Nb5W2 (space group I4/mmm, tetragonal)
functional: PBEsol
calculated bandgap energy: 0.00 eV

Mg2MnCl6, O substitutional on Cl (next to 1 Mg and 2 Mn) in a sheet, substituted fraction x = 1/18
functional: TASK
M_tot per cell: 14 μ_B
maximum site-projected spin moment: 4.628 μ_B

MgCN2 (space group R-3m, rhombohedral), Bi substitutional on Mg, substituted fraction x = 1/8
functional: GAM
substitutional energy: 5.32 eV

Ti5Pt3Ni2Ge5 (space group C2, monoclinic), neutral Ti monovacancy (site 3 of 3), vs. pure elements, 30 atoms/cell
functional: SG4
remark: doubtful: it includes the strain energy of another functional's geometry
formation enthalpy: 4.35 eV

Rh3Pd (space group I4/mmm, tetragonal), neutral Pd monovacancy, Pd-rich limit, 32-atom supercell
functional: SevenNet-l3i5 (machine-learned potential)
formation enthalpy: 0.83 eV

Li2MgCoF6 (space group R3, rhombohedral), Zn substitutional on Li (6-fold site), substituted fraction x = 1/8
functional: PBEsol
calculated largest energy gap near the Fermi level: 1.232 eV
calculated HOMO-LUMO gap: 0.000 eV

AgZn4 (space group C2/m, monoclinic), (110) surface plane, 10.5 Å thick layer
functional: vdW-DF-cx
D(E) averaged from about 0.2 eV below to about 0.2 eV above EF: 0.305 states/eV per atom

scheelite-type UGeO4, (001) surface plane, 8.2 Å thick layer
functional: PBEsol+SOC
surface energy σ: 0.97 J/m²

TaNbNi (space group Fddd, orthorhombic), (100) surface plane, 7.5 Å thick layer
functional: r2SCAN
vacuum work function: 4.33 eV

ZnTe (space group P42/mnm, tetragonal), (100) surface plane, 14.8 Å thick layer
functional: r2SCAN
ionization potential: 5.55 eV
observed: ZnTe (cubic): ionisation energy 5.76 eV (298 K, photoelectric threshold)

W3RuIr2 (space group P4/mmm), (110) surface, 7.8 Å film
functional: PBEsol
vacuum work function: 4.88 eV

Ta2Nb4As3P3 (space group Imm2, orthorhombic), neutral Ta monovacancy (next to 2 As and 4 P), cell size N_atoms = 48
functional: LDA
D(E) averaged from about 0.4 eV below to about 0.4 eV above EF: 0.411 states/eV per atom